freestanding ZrO2 membrane with (100) faces and 12 cation layers, derived from the antipolar orthorhombic Pbca polymorph, indices based on a 10.1 × 5.3 × 5.1 Å unit cell, bare surfaces by r2SCAN+rVV10 (remark: not checked against measurements) -> surface stress along the cell's 5.08 Å edge (positive if tensile) -2.45 N/m, surface stress perpendicular to the cell's 5.08 Å edge (positive if tensile) 0.55 N/m, magnitude of the shear surface stress along the cell's 5.08 Å edge 0.00 N/m